DFT results

formula & symmetry & case & theory & remark & result \\
\hline
GaS & Fm-3m & in the GaSe lattice & r2SCAN+D4 & - & DOS within ~0.2 eV of E$_{F}$ 0.465 states/eV per atom; average Fermi velocity 7.830 10⁵ m/s \\
BAlN$_{2}$ & Pca2$_{1}$ & (001) in-plane biaxial strain of +1.5% & r²SCAN & - & hole effective mass (harmonic mean over directions) 0.651 mₑ; E$_{strain}$ 6.328 meV/atom; mean in-plane normal stress in the tension-positive convention 8.782 GPa \\
WFe$_{3}$ & P4/mmm & - & GGA-PBEsol & - & DOS within ~0.2 eV of E$_{F}$ 0.732 states/eV per atom; average Fermi velocity 3.089 10⁵ m/s; spin polarization around the Fermi energy 25.83 %; maximum atom-resolved spin moment 2.526 μB \\
Mg$_{2}$Al & C2/c & - & PET-OMAD-S (machine-learned potential) & - & V/N 20.0 Å^3/atom \\
Ti$_{2}$TaVN$_{2}$ & P4mm & ε$_{biax}$ = -1.5% in the (100) plane, all other strains zero & GGA-PBEsol & - & DOS within ~0.2 eV of E$_{F}$ 0.464 states/eV per atom; E$_{strain}$ 9.959 meV/atom; mean in-plane normal stress in the tension-positive convention -9.086 GPa \\
Ga2Cu2Dy & I4/mmm, no. 139 & - & PBEsol+SOC & - & magnetic moment per atom 0.95 Bohr magnetons per atom \\
W$_{2}$Nb$_{2}$CN & P3m1 & - & HSE & - & calculated VBM–CBM gap 0.00 eV \\
FeV2TeSe5 & Cm & - & vdW-DF2 & - & calculated VBM–CBM gap 0.00 eV \\
ZrSnS4 & C2/m & on the lattice of ZrTiS4 & r2SCAN+D3(BJ) & - & bulk modulus K 60 GPa \\
Zn6Te5Se & C2/m & - & GGA-PBEsol & - & ΔE$_{f}$ -0.19 eV/atom \\
Na$_{2}$Li$_{2}$CaBi$_{2}$ & R-3m & - & r2SCAN+SOC & - & CBM effective mass 0.06 mₑ \\
Ni3AuO & Pm-3m & - & PET-MAD-S 1.6 (machine-learned potential) & - & Voigt–Reuss–Hill shear modulus 61.68 GPa; E$_{Hill}$ 168.4 GPa; elastic tensor component C$_{11}$ 300.7 GPa; elastic tensor component C$_{12}$ 162.4 GPa; elastic tensor component C$_{44}$ 57.15 GPa; isotropic Poisson ratio (VRH) 0.365 \\
HfPtSnS$_{6}$ & Cm & - & r2SCAN+D3(BJ) & - & average Pt-site bond length (6 nearest neighbors) 2.411 angstrom \\
Ba$_{4}$CaO$_{5}$ & I4/m & - & r²SCAN & - & volumetric mass density 5.624 g/cm^3; average nearest-neighbor distance ⟨d$_{NN}$⟩ 2.571 angstrom; lattice parameter a 8.537 angstrom; unit cell dimension c 5.424 angstrom; average Ba-site bond length (6 nearest neighbors) 2.749 angstrom \\
Cr$_{4}$SiN$_{3}$ & P6$_{3}$/mmc & - & HSE & not the ground state & maximum atom-resolved spin moment 2.875 μB \\
Ir$_{12}$FeCo$_{2}$ & I4/m & - & PET-OMat-S (machine-learned potential) & - & frequency of the lowest Γ-point optical mode (negative values denote imaginary frequencies) 109.8 cm-1 \\
PdIn & P6/mmm & - & MS2 & - & DOS within ~0.2 eV of E$_{F}$ 0.399 states/eV per atom \\
Mg$_{2}$Pb$_{3}$Se$_{3}$S$_{2}$ & Imm2 & uniaxial strain ε = +0.75% along [100] & revTPSS & - & calculated lowest direct band-gap energy E$_{dir}$ 0.951 eV \\
FeTi$_{2}$Ga$_{2}$ & P4/mbm & (001) in-plane biaxial strain of -1.5% & GGA-PBEsol & - & V/N 14.3 Å^3/atom \\
Ni4InSn2Sb & Pmm2 & - & PET-OMat-S (machine-learned potential) & - & bulk modulus K 105 GPa \\
Ca$_{4}$NiAg$_{3}$ & Pmm2 & - & PET-OMat-S (machine-learned potential) & - & Voigt–Reuss–Hill shear modulus 16.71 GPa; E$_{Hill}$ 43.54 GPa; isotropic Poisson ratio (VRH) 0.303; longitudinal wave speed c$_{L}$ in a polycrystal 3.684 km/s; v$_{t}$ (polycrystal) 1.960 km/s; θ$_{D}$ from elastic constants 220.4 K \\
Ag2 Be1 Ge1 S1 Te3 & P1 & - & MACE-MPA-0 (machine-learned potential) & - & bulk modulus K 43 GPa \\
MnCo$_{4}$Pd & P3m1 & - & MACE-MPA-0 (machine-learned potential) & - & V/N 12.1 Å^3/atom \\
Sr$_{3}$V$_{2}$O$_{8}$ & C2 & - & SOGGA11 & doubtful & CBM effective mass 2.52 mₑ \\
Sc2AgGa2 & P4/mbm & - & SevenNet-l3i5 (machine-learned potential) & - & elastic tensor component C$_{44}$ 38.20 GPa; isotropic Poisson ratio (VRH) 0.338; longitudinal wave speed c$_{L}$ in a polycrystal 4.536 km/s; v$_{t}$ (polycrystal) 2.246 km/s; θ$_{D}$ from elastic constants 279.6 K \\
C$_{2}$HCl$_{5}$ & Pnma & uniaxial strain ε = +1.6% along [001] & rVV10 & - & V/N 20.7 Å^3/atom \\
Sc$_{4}$W$_{3}$S & Cmmm & - & r²SCAN & - & ΔE$_{f}$ 0.32 eV/atom \\
PbAs$_{2}$O$_{6}$ & P-31m & - & r2SCAN0 & - & calculated lowest direct band-gap energy E$_{dir}$ 5.335 eV \\
Ru3Co3Ni & I4mm & -4.5% biaxial strain in the (001) plane & PBEsol+DMFT & - & largest persistent d-electron local moment in the paramagnet 0.441 μB; max. instantaneous d moment 1.574 μB; QP mass enhancement 1.578 \\
C$_{18}$H$_{8}$N$_{4}$O$_{2}$ & C2/m & under 0.5 GPa & HSE06+D3 & - & calculated lowest direct band-gap energy E$_{dir}$ 2.834 eV \\
Co$_{2}$ZrSi$_{2}$ & I4/mmm & - & HSE12s & - & calculated VBM–CBM gap 0.00 eV \\
ScFe$_{5}$ & P6/mmm & - & MACE-MPA-0 (machine-learned potential) & - & Voigt–Reuss–Hill shear modulus 79.57 GPa; E$_{Hill}$ 196.7 GPa; elastic tensor component C$_{11}$ 220.1 GPa; elastic tensor component C$_{12}$ 67.71 GPa; elastic tensor component C$_{13}$ 72.41 GPa; elastic tensor component C$_{33}$ 255.1 GPa \\